Calculated properties

| compound | symmetry | theory | volumetric mass density [g/cm³] | crystal binding energy relative to isolated atoms [eV atom⁻¹] | DOS at the Fermi level [per eV per atom] |
|---|---|---|---|---|---|
| Cs3In4B4N4 | P-6m2 | r2SCAN+rVV10 | 4.05 | 4.64 | 0.481 |